Simulation summary

## Li3Y7Ge2S8 (P1)
the study of doping limits (r2SCAN, against HSE06's band edges) results
n-type dopability limit below the conduction-band minimum (CBM): -0.73 eV

## Sn4TiO10 (P-1)
the study of doping limits (r2SCAN, against HSE06's band edges) results
n-type dopability limit below the conduction-band minimum (CBM): -0.74 eV

## AlHg2CuSe4 (I-4)
the study of doping limits (r2SCAN, against HSE06's band edges) results
n-type dopability limit below the conduction-band minimum (CBM): -0.13 eV
lowest Fermi level attainable by p-type doping, referenced to the VBM: 0.25 eV

## Mg6SeS5 (C2/m)
the study of doping limits (r2SCAN, against HSE06's band edges) results
n-type dopability limit below the conduction-band minimum (CBM): 0.05 eV
lowest Fermi level attainable by p-type doping, referenced to the VBM: 0.23 eV